Q: What does r2SCAN + T-matrix and Boltzmann transport give for a substitutional magnesium impurity at the germanium site in zinc-blende GeSi (F-43m, cubic) (ordered host, 1×10²⁰ defects per cm³ in charge state -2, excluding free-carrier scattering) (remark: this method missed its lab check on dopants that give free carriers; the change in the bonds probably reaches beyond the atoms calculated; the real, disordered material conducts heat much less well)?
A: The 300 K lattice thermal conductivity with phonon MFPs boundary-limited to 20 nm is 7.78 W m-1 K-1, the 300 K lattice thermal conductivity with phonon MFPs boundary-limited to 100 nm is 16.1 W m-1 K-1 and the 300 K lattice thermal conductivity with phonon MFPs boundary-limited to 1000 nm is 29.8 W m-1 K-1.

Q: What does HSE06 (partly with r2SCAN force constants) + T-matrix and Boltzmann transport give for a substitutional manganese impurity at the magnesium site in MgO (charge state +2, 3 unpaired electrons, free-carrier scattering neglected) (remark: the same calculation in r2SCAN missed its lab check on dopants that give free carriers; the defect's scattering is probably a little low; leaves out scattering by the defect's spin or reorientation)?
A: The lattice thermal conductivity κL (300 K, 1e17 defects/cm³) is 54.8 W m-1 K-1, the phononic thermal conductivity at 300 K with 1 × 10¹⁸ defects per cubic centimeter is 54.7 W m-1 K-1, the phonon thermal conductivity at 300 K and a defect density of 1 × 10¹⁹ cm⁻³ is 53.5 W m-1 K-1, the κph (T = 300 K, N_def = 1 × 10²⁰ cm⁻³) is 45.5 W m-1 K-1 and the 300 K lattice thermal conductivity at a defect density of 1E21 cm-3 is 26.8 W m-1 K-1.

Task: estimate the PBEsol (partly with r2SCAN force constants) + T-matrix and Boltzmann transport result for a substitutional vanadium impurity at the aluminum site in alpha-Al2O3 (R-3c, rhombohedral) (charge state -1, 3 unpaired electrons, free-carrier scattering neglected, defect concentration 1 × 10²⁰ cm⁻³, directionally averaged) (remark: the same calculation in r2SCAN missed its lab check on dopants that give free carriers; the defect's scattering is probably a little low; leaves out scattering by the defect's spin or reorientation).
Answer: 300 K lattice thermal conductivity with phonon MFPs boundary-limited to 20 nm 11.4 W m-1 K-1, 300 K lattice thermal conductivity with phonon MFPs boundary-limited to 100 nm 18.5 W m-1 K-1 and 300 K lattice thermal conductivity with phonon MFPs boundary-limited to 1000 nm 27.0 W m-1 K-1

Q: What does r2SCAN + T-matrix and Boltzmann transport give for a substitutional hafnium impurity at the carbon site in 3C-SiC (F-43m, cubic) (charge q = 0, off-site relaxation of Hf, quasi-interstitial beside the vacant site) (remark: this method missed its lab check; may not be converged in the phonon mesh)?
A: The lattice thermal conductivity κL (300 K, 1e17 defects/cm³) is 500 W m-1 K-1, the phononic thermal conductivity at 300 K with 1 × 10¹⁸ defects per cubic centimeter is 466 W m-1 K-1, the phonon thermal conductivity at 300 K and a defect density of 1 × 10¹⁹ cm⁻³ is 328 W m-1 K-1 and the κph (T = 300 K, N_def = 1 × 10²⁰ cm⁻³) is 123 W m-1 K-1.

Q: What does r2SCAN + T-matrix and Boltzmann transport give for a substitutional hydrogen impurity at the arsenic site in c-BAs (neutral charge state, relaxed off-site H configuration) (remark: this method missed its lab check; rough, as it's largely extrapolated to long waves)?
A: The 300 K lattice thermal conductivity at a defect density of 1E21 cm-3 is 33.7 W m-1 K-1.

Experimentally, AlN (P63mc) has a thermal conductivity of 2.85 W/(cm K), or 285 W/(m K) (wurtzite, 300 K, highest measured value).
Task: estimate the r2SCAN + Boltzmann transport (3- and 4-phonon and isotope scattering) result for AlN (remark: only informally compared with measurements).
Answer: phonon thermal conductivity normal to the c-axis at 300 K 354 W m-1 K-1 and κL ∥ c at 300 K 326 W m-1 K-1

Q: What does PBEsol (partly with r2SCAN force constants) + T-matrix and Boltzmann transport give for a substitutional chlorine dopant in C (Fd-3m, cubic) (1E20 defects/cc, defect charge +1, free-carrier scattering off) (remark: the same calculation in r2SCAN missed its lab check on dopants that give free carriers; from a small supercell, whose images affect the defect strongly; the force constants are rough)?
A: The 300 K lattice thermal conductivity with phonon MFPs boundary-limited to 20 nm is 57.5 W m-1 K-1, the 300 K lattice thermal conductivity with phonon MFPs boundary-limited to 100 nm is 132 W m-1 K-1 and the 300 K lattice thermal conductivity with phonon MFPs boundary-limited to 1000 nm is 226 W m-1 K-1.

Task: estimate the r2SCAN + T-matrix and Boltzmann transport result for a substitutional gold impurity at the zinc site in ZnInGaO4 (R3m, rhombohedral) (modeled as ordered, 1 x 10^20 defects per cm^3 of charge +1, ignoring phonon scattering by free carriers, mean over all directions) (remark: this method missed its lab check on dopants that give free carriers; the defect's scattering is probably a little low; the real, disordered material conducts heat much less well).
Answer: 300 K lattice thermal conductivity with phonon MFPs boundary-limited to 20 nm 4.61 W m-1 K-1, 300 K lattice thermal conductivity with phonon MFPs boundary-limited to 100 nm 7.25 W m-1 K-1 and 300 K lattice thermal conductivity with phonon MFPs boundary-limited to 1000 nm 11.7 W m-1 K-1

Task: estimate the HSE06 (partly with r2SCAN force constants) + T-matrix and Boltzmann transport result for In on Si's site in diamond cubic Si (Fd-3m) (charge -1, no free-carrier scattering, 1e20 defects/cm³) (remark: the same calculation in r2SCAN missed its lab check on dopants that give free carriers).
Answer: κL (300 K, defect mass perturbation only) 81.8 W m-1 K-1 and lattice thermal conductivity κL at 300 K including only the force-constant perturbation of the defect 131 W m-1 K-1

Task: estimate the PBEsol (partly with r2SCAN force constants) + T-matrix and Boltzmann transport result for a substitutional antimony impurity at the gallium site in β-Ga2O3 (octahedral Ga position, charge q = 0, isotropic average) (remark: the same calculation in r2SCAN missed its lab check).
Answer: lattice thermal conductivity κL (300 K, 1e17 defects/cm³) 17.0 W m-1 K-1, phononic thermal conductivity at 300 K with 1 × 10¹⁸ defects per cubic centimeter 16.9 W m-1 K-1, phonon thermal conductivity at 300 K and a defect density of 1 × 10¹⁹ cm⁻³ 16.1 W m-1 K-1, κph (T = 300 K, N_def = 1 × 10²⁰ cm⁻³) 12.5 W m-1 K-1 and 300 K lattice thermal conductivity at a defect density of 1E21 cm-3 6.25 W m-1 K-1

Task: estimate the r2SCAN + T-matrix and Boltzmann transport result for Co on B's site in zinc-blende BP (F-43m) (charge +1, 1 unpaired electron, no free-carrier scattering, 1e20 defects/cm³) (remark: this method missed its lab check on dopants that give free carriers; leaves out scattering by the defect's spin or reorientation; rough, as its spin state depends on the k-points).
Answer: κL (300 K, defect mass perturbation only) 196 W m-1 K-1 and lattice thermal conductivity κL at 300 K including only the force-constant perturbation of the defect 112 W m-1 K-1

Q: What does PBEsol (partly with r2SCAN force constants) + T-matrix and Boltzmann transport give for a substitutional chlorine impurity at the arsenic site in GaAs (neutral charge state, relaxed off-site Cl, defect density 1e20 cm^-3) (remark: the same calculation in r2SCAN missed its lab check; rough, as an atom is too loosely held to be harmonic)?
A: The κL (300 K, defect mass perturbation only) is 33.5 W m-1 K-1 and the lattice thermal conductivity κL at 300 K including only the force-constant perturbation of the defect is 11.8 W m-1 K-1.

Task: estimate the r2SCAN + T-matrix and Boltzmann transport result for interstitial H in wurtzite ZnO (P63mc) (charge +1, no free-carrier scattering, 1e20 defects/cm³, averaged over directions) (remark: this method missed its lab check on dopants that give free carriers; the defect's scattering is probably a little low; rough, as an atom is too loosely held to be harmonic).
Answer: 300 K lattice thermal conductivity with phonon MFPs boundary-limited to 20 nm 8.94 W m-1 K-1, 300 K lattice thermal conductivity with phonon MFPs boundary-limited to 100 nm 15.1 W m-1 K-1 and 300 K lattice thermal conductivity with phonon MFPs boundary-limited to 1000 nm 21.3 W m-1 K-1

Task: estimate the HSE06 (partly with r2SCAN force constants) + T-matrix and Boltzmann transport result for a substitutional fluorine impurity at the phosphorus site in InP (charge state +2, off-center F, free-carrier scattering neglected) (remark: the same calculation in r2SCAN missed its lab check on dopants that give free carriers; the defect's scattering is probably a little low; rough, as a distortion around the defect is nearly unstable).
Answer: lattice thermal conductivity κL (300 K, 1e17 defects/cm³) 69.0 W m-1 K-1, phononic thermal conductivity at 300 K with 1 × 10¹⁸ defects per cubic centimeter 57.1 W m-1 K-1, phonon thermal conductivity at 300 K and a defect density of 1 × 10¹⁹ cm⁻³ 35.2 W m-1 K-1 and κph (T = 300 K, N_def = 1 × 10²⁰ cm⁻³) 15.5 W m-1 K-1

Q: What does r2SCAN + T-matrix and Boltzmann transport give for a substitutional germanium impurity at the indium site in InN (+1 charge state, excluding phonon scattering by free carriers, isotropic average) (remark: this method missed its lab check on dopants that give free carriers; the defect's scattering is probably a little low)?
A: The lattice thermal conductivity κL (300 K, 1e17 defects/cm³) is 118 W m-1 K-1, the phononic thermal conductivity at 300 K with 1 × 10¹⁸ defects per cubic centimeter is 116 W m-1 K-1, the phonon thermal conductivity at 300 K and a defect density of 1 × 10¹⁹ cm⁻³ is 104 W m-1 K-1, the κph (T = 300 K, N_def = 1 × 10²⁰ cm⁻³) is 69.1 W m-1 K-1 and the 300 K lattice thermal conductivity at a defect density of 1E21 cm-3 is 29.9 W m-1 K-1.

Q: What does r2SCAN + T-matrix and Boltzmann transport give for a substitutional hydrogen impurity at the oxygen site in monoclinic ZrO2 (O site with CN = 3, q = +1, defect conc. 1E20/cm3, excl. free-carrier scattering, a axis shortest and c longest) (remark: this method missed its lab check on dopants that give free carriers; the defect's scattering is probably a little low; the host's anharmonic force constants fit less well than usual)?
A: The κph (∥ a, 300 K) is 9.98 W m-1 K-1, the κL along b at 300 K is 11.6 W m-1 K-1 and the phonon thermal conductivity normal to the (001) plane at 300 K is 8.85 W m-1 K-1.

Q: What does r2SCAN + T-matrix and Boltzmann transport give for C on In's site in bixbyite In2O3 (Ia-3) (C2-symmetric In site, charge +1, C relaxed off the site, like an interstitial beside a vacancy, no free-carrier scattering, 1e20 defects/cm³) (remark: this method missed its lab check on dopants that give free carriers; the defect's scattering is probably a little low; rough, as an atom is too loosely held to be harmonic)?
A: The lattice thermal conductivity κL at 300 K including only the force-constant perturbation of the defect is 8.31 W m-1 K-1.

Q: What does r2SCAN + T-matrix and Boltzmann transport give for oxygen in an interstitial position in zinc-blende AlP (F-43m, cubic) (1E20 defects/cc, defect charge -2, free-carrier scattering off) (remark: this method missed its lab check on dopants that give free carriers; the defect's scattering is probably a little low)?
A: The κ_lat at 300 K with defect-induced IFC changes alone (defect mass set to zero) is 51.6 W m-1 K-1.

Task: estimate the PBEsol (partly with r2SCAN force constants) + T-matrix and Boltzmann transport result for a substitutional selenium dopant in Ge (charge state +1, 1 unpaired electron, free-carrier scattering neglected, defect concentration 1 × 10²⁰ cm⁻³) (remark: the same calculation in r2SCAN missed its lab check on dopants that give free carriers; leaves out scattering by the defect's spin or reorientation; from a small supercell, whose images affect the defect strongly; the host's gap nearly or wholly closes in this functional; sensitive to a small gap between the defect's levels).
Answer: 300 K lattice thermal conductivity with phonon MFPs boundary-limited to 20 nm 6.14 W m-1 K-1, 300 K lattice thermal conductivity with phonon MFPs boundary-limited to 100 nm 11.7 W m-1 K-1 and 300 K lattice thermal conductivity with phonon MFPs boundary-limited to 1000 nm 19.9 W m-1 K-1

Task: estimate the PBEsol (partly with r2SCAN force constants) + T-matrix and Boltzmann transport result for a substitutional tin impurity at the arsenic site in AlAs (1E20 defects/cc, defect charge -1, free-carrier scattering off) (remark: the same calculation in r2SCAN missed its lab check on dopants that give free carriers; the defect's scattering is probably a little low).
Answer: 300 K lattice thermal conductivity with phonon MFPs boundary-limited to 20 nm 6.19 W m-1 K-1, 300 K lattice thermal conductivity with phonon MFPs boundary-limited to 100 nm 12.8 W m-1 K-1 and 300 K lattice thermal conductivity with phonon MFPs boundary-limited to 1000 nm 23.9 W m-1 K-1

Task: estimate the HSE06 (partly with r2SCAN force constants) + T-matrix and Boltzmann transport result for a substitutional erbium impurity at the silicon site in β-Si3N4 (-1 charge state, excluding phonon scattering by free carriers, isotropic average) (remark: the same calculation in r2SCAN missed its lab check on dopants that give free carriers; the defect's scattering is probably a little low; this method makes the pure crystal's conductivity far too high).
Answer: lattice thermal conductivity κL (300 K, 1e17 defects/cm³) 202 W m-1 K-1, phononic thermal conductivity at 300 K with 1 × 10¹⁸ defects per cubic centimeter 188 W m-1 K-1, phonon thermal conductivity at 300 K and a defect density of 1 × 10¹⁹ cm⁻³ 131 W m-1 K-1 and κph (T = 300 K, N_def = 1 × 10²⁰ cm⁻³) 49.4 W m-1 K-1

Task: estimate the PBEsol (partly with r2SCAN force constants) + T-matrix and Boltzmann transport result for a substitutional titanium impurity at the hafnium site in monoclinic HfO2 (P2_1/c, monoclinic) (uncharged defects at 1E20/cm3, mean over crystal directions) (remark: the same calculation in r2SCAN missed its lab check; the host's anharmonic force constants fit less well than usual).
Answer: κL (300 K, defect mass perturbation only) 12.4 W m-1 K-1 and lattice thermal conductivity κL at 300 K including only the force-constant perturbation of the defect 12.1 W m-1 K-1